Relaxed structures from a DFT study of these cases:
- the reaction Mn* + PEt3(g) → Mn(PEt3)* at a top Mn atom (originally bonded to 5 Cl) on MnCl2(10-14)
- the reaction Mn(PEt3)* + 2 Cl* → Mn vacancy + MnCl2(PEt3)(g) at a top Mn atom (originally bonded to 5 Cl) on MnCl2(10-14)
- the reaction Mn* + 2 Cl* → Mn vacancy + MnCl2(g) at a top Mn atom (originally bonded to 5 Cl) on MnCl2(10-14)
- the reaction Mn* + 2 Cl* + PEt3(g) → Mn vacancy + MnCl2(PEt3)(g) at a top Mn atom (originally bonded to 5 Cl) on MnCl2(10-14)
- the etch reaction MnCl2(s) + PEt3(g) → MnCl2(PEt3)(g) of bulk MnCl2 (R-3m)
- a top Mn atom (originally bonded to 5 Cl) carrying 1 PEt3 on MnCl2(10-14)

They can include metastable forms and reference structures, such as a clean host or a free molecule. Learned potentials proposed many of the starting structures, and made any amorphous part.

A slab (C6Cl48H15Mn24P, net moment 120 μB), relaxed in r2SCAN+rVV10 with the first 18 atoms held:
94
Lattice="13.1473 0 0 5.2802 12.0403 0 0 0 27.5" pbc="T T F"
Cl 13.055 0.14 6
Cl 2.979 2.147 6
Cl 6.051 4.154 6
Cl 9.121 6.161 6
Cl 12.193 8.168 6
Cl 15.264 10.174 6
Cl 8.175 0.903 6.336
Cl 11.246 2.909 6.336
Cl 14.317 4.916 6.336
Cl 4.241 6.923 6.336
Cl 7.312 8.93 6.336
Cl 10.383 10.937 6.336
Mn 10.707 0.38 6.488
Mn 13.779 2.386 6.488
Mn 3.703 4.393 6.488
Mn 6.774 6.4 6.488
Mn 9.845 8.407 6.488
Mn 12.916 10.414 6.488
Mn 8.03 1.128 8.828
Mn 11.101 3.132 8.835
Mn 14.169 5.141 8.828
Mn 4.09 7.166 8.833
Mn 7.157 9.163 8.844
Mn 10.224 11.173 8.83
Cl 10.535 0.652 8.929
Cl 5.555 1.576 8.877
Cl 13.6 2.655 8.929
Cl 8.623 3.576 8.885
Cl 3.525 4.676 8.922
Cl 11.689 5.58 8.884
Cl 6.592 6.68 8.926
Cl 14.754 7.588 8.88
Cl 9.66 8.687 8.925
Cl 4.685 9.611 8.908
Cl 12.732 10.689 8.922
Cl 7.743 11.608 8.901
Cl 3.012 2.162 11.33
Cl 15.241 10.153 11.341
Cl 7.968 1.228 11.392
Mn 5.495 1.656 11.439
Cl 11.031 3.238 11.399
Mn 8.56 3.672 11.444
Cl 6.064 4.159 11.369
Cl 14.102 5.237 11.392
Mn 11.627 5.673 11.444
Cl 9.12 6.162 11.375
Cl 4.025 7.248 11.391
Mn 14.698 7.675 11.442
Cl 12.18 8.157 11.369
Cl 7.1 9.255 11.416
Cl 10.173 11.261 11.384
Mn 4.618 9.717 11.479
Mn 7.672 11.714 11.467
Cl 13.066 0.119 11.559
Mn 2.826 2.436 13.755
Mn 5.898 4.412 13.803
Mn 8.954 6.412 13.809
Mn 12.007 8.41 13.803
Mn 15.057 10.423 13.767
Cl 5.383 1.906 13.939
Cl 14.514 7.876 13.943
Cl 7.716 11.967 13.946
Cl 8.428 3.893 13.959
Cl 11.474 5.886 13.958
Cl 4.372 9.793 13.967
Mn 12.912 0.363 14.13
Cl 10.46 0.634 14.209
Cl 13.632 2.725 14.165
Cl 3.564 4.652 14.367
Cl 6.616 6.652 14.361
Cl 9.668 8.647 14.372
Cl 12.722 10.645 14.353
H 6.816 9.637 15.678
H 11.422 2.446 16.371
P 0.087 0.064 16.651
H 2.412 0.569 16.783
C 6.807 9.689 16.767
H 1.433 2.005 16.959
H 4.66 9.852 16.965
H 6.849 8.666 17.143
H 7.72 10.199 17.082
H 10.938 0.141 17.267
C 1.542 0.974 17.307
C 5.556 10.393 17.283
C 11.577 2.2 17.422
C 11.81 0.704 17.613
H 12.423 2.788 17.782
H 10.691 2.518 17.974
H 5.539 10.422 18.377
H 11.955 0.455 18.669
C 1.744 0.92 18.816
H 2.631 1.49 19.099
H 7.165 11.938 19.168
H 0.895 1.347 19.353

A slab (C6Cl48H15Mn24P, net moment 120 μB), relaxed in r2SCAN+rVV10 with the first 18 atoms held:
94
Lattice="13.1473 0 0 5.2802 12.0403 0 0 0 27.5" pbc="T T F"
Cl 13.055 0.14 6
Cl 2.979 2.147 6
Cl 6.051 4.154 6
Cl 9.121 6.161 6
Cl 12.193 8.168 6
Cl 15.264 10.174 6
Cl 8.175 0.903 6.336
Cl 11.246 2.909 6.336
Cl 14.317 4.916 6.336
Cl 4.241 6.923 6.336
Cl 7.312 8.93 6.336
Cl 10.383 10.937 6.336
Mn 10.707 0.38 6.488
Mn 13.779 2.386 6.488
Mn 3.703 4.393 6.488
Mn 6.774 6.4 6.488
Mn 9.845 8.407 6.488
Mn 12.916 10.414 6.488
Mn 8.027 1.133 8.831
Mn 11.096 3.137 8.835
Mn 14.166 5.145 8.83
Mn 4.084 7.169 8.831
Mn 7.159 9.172 8.839
Mn 10.217 11.179 8.834
Cl 10.532 0.656 8.928
Cl 5.553 1.579 8.881
Cl 13.596 2.658 8.928
Cl 8.619 3.582 8.881
Cl 3.522 4.677 8.922
Cl 11.686 5.584 8.885
Cl 6.59 6.687 8.924
Cl 14.749 7.591 8.876
Cl 9.66 8.69 8.925
Cl 4.683 9.616 8.888
Cl 12.726 10.694 8.923
Cl 7.74 11.615 8.904
Cl 3.012 2.155 11.334
Cl 15.233 10.155 11.334
Cl 7.969 1.23 11.395
Mn 5.499 1.657 11.442
Cl 11.03 3.235 11.4
Mn 8.562 3.672 11.438
Cl 6.065 4.164 11.373
Cl 14.104 5.238 11.395
Mn 11.629 5.666 11.445
Cl 9.121 6.165 11.38
Cl 4.027 7.256 11.383
Mn 14.702 7.676 11.437
Cl 12.181 8.154 11.374
Cl 7.099 9.256 11.407
Mn 4.618 9.733 11.444
Cl 10.168 11.265 11.393
Mn 7.665 11.713 11.479
Cl 13.068 0.13 11.553
Mn 2.828 2.429 13.755
Mn 5.888 4.421 13.806
Mn 8.951 6.417 13.814
Mn 12.014 8.416 13.807
Mn 15.064 10.429 13.76
Cl 5.378 1.909 13.943
Cl 14.527 7.886 13.943
Cl 4.4 9.802 13.921
Cl 8.423 3.899 13.952
Cl 11.478 5.888 13.958
Cl 7.686 11.961 13.973
Cl 13.629 2.692 14.138
Mn 12.884 0.333 14.166
Cl 10.447 0.652 14.196
Cl 3.551 4.655 14.358
Cl 6.615 6.656 14.377
Cl 9.673 8.652 14.37
Cl 12.729 10.65 14.356
H 6.756 9.641 15.739
H 11.903 2.776 16.342
H 15.656 10.538 16.303
P 13.107 0.037 16.734
H 16.897 9.367 16.757
C 6.82 9.731 16.823
H 7.601 11.745 16.853
H 1.072 2.109 17.123
H 7.765 9.283 17.132
C 16.262 10.166 17.134
H 6.013 9.139 17.258
C 6.756 11.189 17.269
C 12.137 2.613 17.394
C 13.321 1.664 17.561
H 12.369 3.583 17.836
C 17.051 11.313 17.756
H 11.24 2.234 17.885
H 15.574 9.741 17.866
H 11.085 0.084 18.009
H 6.82 11.271 18.36
H 13.534 1.483 18.621
H 17.523 10.996 18.693

A slab (C6Cl48H15Mn24P, net moment 120 μB), relaxed in r2SCAN+rVV10 with the first 18 atoms held:
94
Lattice="13.1473 0 0 5.2802 12.0403 0 0 0 27.5" pbc="T T F"
Cl 13.055 0.14 6
Cl 2.979 2.147 6
Cl 6.051 4.154 6
Cl 9.121 6.161 6
Cl 12.193 8.168 6
Cl 15.264 10.174 6
Cl 8.175 0.903 6.336
Cl 11.246 2.909 6.336
Cl 14.317 4.916 6.336
Cl 4.241 6.923 6.336
Cl 7.312 8.93 6.336
Cl 10.383 10.937 6.336
Mn 10.707 0.38 6.488
Mn 13.779 2.386 6.488
Mn 3.703 4.393 6.488
Mn 6.774 6.4 6.488
Mn 9.845 8.407 6.488
Mn 12.916 10.414 6.488
Mn 8.028 1.13 8.828
Mn 11.103 3.133 8.835
Mn 14.169 5.14 8.828
Mn 4.094 7.164 8.834
Mn 7.158 9.163 8.841
Mn 10.225 11.171 8.832
Cl 10.534 0.653 8.929
Cl 5.553 1.574 8.881
Cl 13.601 2.655 8.929
Cl 8.624 3.577 8.889
Cl 3.526 4.674 8.923
Cl 11.69 5.582 8.886
Cl 6.595 6.678 8.925
Cl 14.757 7.585 8.884
Cl 9.661 8.685 8.925
Cl 4.685 9.61 8.902
Cl 12.732 10.69 8.923
Cl 7.744 11.608 8.895
Cl 3.011 2.16 11.339
Cl 15.245 10.143 11.339
Cl 7.968 1.225 11.392
Mn 5.496 1.652 11.442
Cl 11.037 3.238 11.401
Cl 6.068 4.153 11.376
Cl 14.105 5.231 11.394
Mn 11.631 5.673 11.447
Cl 9.124 6.16 11.379
Cl 4.035 7.248 11.391
Mn 14.707 7.665 11.447
Cl 12.189 8.156 11.378
Cl 7.101 9.253 11.408
Cl 10.168 11.26 11.388
Cl 13.062 0.126 11.544
Mn 8.566 3.667 11.45
Mn 4.623 9.723 11.472
Mn 7.664 11.715 11.459
Mn 2.838 2.426 13.764
Mn 5.909 4.413 13.81
Mn 8.961 6.414 13.811
Mn 12.024 8.407 13.812
Mn 15.076 10.416 13.763
Cl 5.378 1.894 13.947
Cl 14.532 7.869 13.947
Cl 7.677 11.946 13.941
Cl 8.432 3.889 13.964
Cl 11.48 5.881 13.962
Cl 4.397 9.8 13.964
Mn 12.913 0.377 14.131
Cl 10.456 0.649 14.13
Cl 13.656 2.728 14.217
Cl 3.576 4.652 14.36
Cl 6.627 6.654 14.367
Cl 9.684 8.649 14.372
Cl 12.749 10.635 14.384
H 11.388 2.557 16.266
H 2.733 0.799 16.558
P 13.003 0.035 16.675
H 6.936 10.508 16.695
H 16.036 11.27 16.747
H 17.199 9.968 16.876
C 11.447 2.276 17.318
C 16.947 10.958 17.267
H 13.602 2.239 17.358
C 6.668 11.329 17.367
C 2.549 0.272 17.495
H 10.589 1.637 17.536
C 12.771 1.584 17.63
H 8.747 11.782 17.753
H 11.347 3.184 17.915
H 2.36 1.015 18.271
H 6.439 10.888 18.341
H 12.867 1.363 18.698
C 16.713 10.91 18.772
H 15.941 10.176 19.009
H 16.379 11.874 19.157
H 17.614 10.624 19.319

A molecule (C6Cl2H15MnP, net moment 5 μB), relaxed in r2SCAN+rVV10:
25
C6Cl2H15MnP
Mn -2.401 1.314 1.049
Cl -4.227 0.511 0.083
Cl -1.62 2.739 2.571
P -0.27 0.277 0.184
C -0.405 -1.281 -0.768
C -1.194 -1.101 -2.062
C 0.681 1.427 -0.884
C 2.009 0.904 -1.423
C 0.861 -0.111 1.571
C 0.185 -0.951 2.651
H -0.911 -1.998 -0.117
H 0.598 -1.675 -0.959
H -1.321 -2.059 -2.567
H -2.185 -0.692 -1.861
H -0.681 -0.43 -2.753
H 0.018 1.718 -1.703
H 0.828 2.328 -0.281
H 2.696 0.642 -0.619
H 2.494 1.667 -2.034
H 1.869 0.023 -2.05
H 1.751 -0.613 1.183
H 1.174 0.852 1.984
H -0.668 -0.42 3.079
H -0.166 -1.908 2.263
H 0.882 -1.161 3.463

A molecule (C6Cl2H15MnP, net moment 5 μB), relaxed in r2SCAN+rVV10:
25
C6Cl2H15MnP
Mn 0.03 -0.491 -3.144
Cl -1.356 -2.207 -3.422
Cl 1.23 1.089 -4.132
P 0.215 -0.231 -0.638
C 1.321 -1.482 0.123
C 1.53 -1.423 1.633
C 0.807 1.422 -0.086
C 0.361 1.911 1.289
C -1.414 -0.488 0.155
C -2.495 0.383 -0.483
H 2.279 -1.396 -0.398
H 0.902 -2.447 -0.175
H 2.137 -2.269 1.96
H 2.052 -0.513 1.928
H 0.586 -1.466 2.177
H 1.898 1.377 -0.157
H 0.5 2.13 -0.859
H 0.648 1.229 2.088
H 0.811 2.882 1.502
H -0.721 2.037 1.335
H -1.34 -0.306 1.229
H -1.653 -1.546 0.013
H -2.638 0.114 -1.531
H -2.242 1.444 -0.435
H -3.449 0.246 0.027
